Simulation summary

## InAl3As4 (P-43m), Bi on In's site, an ordered alloy
hybrid DFT (HSE06) results
nearest-neighbor Bi-As distance (charge state +2): 2.68 Å
bismuth displacement from the lattice site in the +2 charge state: 0.00 Å
nearest-neighbor Bi-As distance (charge state 0): 2.80 Å
bismuth displacement from the lattice site in the 0 charge state: 0.01 Å